Computed values

crystal & system & method & remark & local s spin magnetization inside the PAW sphere [electrons] & p-orbital spin population in the atom's PAW sphere [electrons] \\
\hline
low-density amorphous structure of InGaZnO$_4$ at 5.24 grams per cubic centimetre & O atom (neighbours Ga at 1.94 Å (which has 5 O), In at 2.16 Å (6 O), In at 2.20 Å (4 O), In at 2.21 Å (5 O); 3.19 Å from the defect) at an O vacancy holding one H (charge 0; as H on metal; the missing O was bonded to 1 In, 1 Ga and 1 Zn; nearest metals Ga at 1.9 Å, Zn at 2.3 Å, In at 2.3 Å, Zn at 2.7 Å and In at 3.2 Å) & HSE06 on r2SCAN geometries & a learned potential made the glass; it may ionize in a larger cell; this form is never the stable one in HSE06 & 0.010 & 0.048 \\